Simulation summary

## MgRhAl (space group P-62m)
BLYP results
DOS within ~0.2 eV of EF: 0.361 states/eV per atom

## YNiAgZn (space group R3m)
DFT (LDA) results
DOS within ~0.2 eV of EF: 0.578 states/eV per atom
avg. Fermi velocity vF: 4.995 10⁵ m/s

## MoVRuC (space group P-3m1)
optB86b-vdW results
DOS within ~0.2 eV of EF: 0.738 states/eV per atom

## NiSbAs (space group Pmn21)
HSE12 results
DOS within ~0.2 eV of EF: 0.294 states/eV per atom

## ZrTe2 (space group R-3m)
rVV10 results
DOS within ~0.2 eV of EF: 0.311 states/eV per atom

## CaLuSe2 (space group R-3m)
DFT (PBEsol) results
DOS within ~0.2 eV of EF: 0.335 states/eV per atom
avg. Fermi velocity vF: 6.813 10⁵ m/s
Hill shear modulus: 43.59 GPa
modulus of elasticity (Hill average): 108.4 GPa
elastic stiffness constant C11: 126.0 GPa
elastic stiffness constant C12: 33.61 GPa

## La4Cd3Ga (space group R-3m)
hybrid DFT (HSE06) results
DOS within ~0.2 eV of EF: 1.030 states/eV per atom

## ScRh2NiB (space group P4/mmm)
DFT (LDA) results
DOS within ~0.2 eV of EF: 0.058 states/eV per atom